{"formula": "Ge4SSe2Te", "sg": "P4/mmm", "xc": "PET-MAD-S 1.6 (machine-learned potential)", "lowest q = 0 optical phonon frequency ν_opt (minus sign if imaginary) [cm^-1]": -149.9}
{"formula": "IrZnF6", "sg": "R-3", "xc": "SevenNet-0 (machine-learned potential)", "lowest q = 0 optical phonon frequency ν_opt (minus sign if imaginary) [cm^-1]": 110.6}
{"formula": "Ga3PdY4", "sg": "Imm2", "xc": "SevenNet-l3i5 (machine-learned potential)", "lowest q = 0 optical phonon frequency ν_opt (minus sign if imaginary) [cm^-1]": 47.02}
{"formula": "C34H28N4", "sg": "C2/m", "case": "at a pressure of 3 GPa", "xc": "rVV10", "lowest q = 0 optical phonon frequency ν_opt (minus sign if imaginary) [cm^-1]": 20.12}